Computed values

| Compound | System | Functional | Remark | Mass-weighted displacement ΔQ between the charge states (0/-1) [amu^½ Å] | Largest displacement of an atom between the charge states (0/-1) [Å] |
|---|---|---|---|---|---|
| beta-silicon nitride | complex formed by H at an interstitial site and O at an interstitial site, net magnetization 1 μB (q = 0), 0 μB (q = -1), metastable geometry for q = 0 | DFT (r2SCAN) | one charge is never the lowest (negative U) | 2.61 | 0.36 |